r2SCAN meta-GGA gives the (010) surface of Sc2RuGeSi (C2/m) (8.1 Å film) a surface energy of 2.10 J/m^2.
HSE06 hybrid DFT gives neutral copper on the zinc site (Cu(Zn)) in SrIrCuZn (R3m, rhombohedral) (32 atoms per supercell) an average DOS within approximately ±0.4 eV of the Fermi level of 0.347 states/eV per atom.